With LDA, we obtain for Ti5Co4Ag [P4/mmm] a theoretical band-gap energy of 0.00 eV.
Calculations on NaCrTe2 [P-3m1] with PET-OMat-S (machine-learned potential) yield an elastic tensor component C44 of 18.66 GPa, a VRH Poisson's ratio of 0.258, a longitudinal sound velocity v_l (polycrystalline) of 3.539 km s⁻¹, a polycrystalline shear wave velocity of 2.020 km s⁻¹ and a Θ_D (elastic) of 224.2 K.
Calculations on Hf4ZrSnN8 [Amm2] (+2.4% uniaxial strain along [010]) with SevenNet-l3i5 (machine-learned potential) yield a cell volume per atom of 12.4 Å3/atom.
Calculations on NbW4Mo5 [P4/mmm] with MACE-MPA-0 (machine-learned potential) yield a lowest optical phonon frequency at Γ (imaginary shown as negative) of 53.89 cm^-1.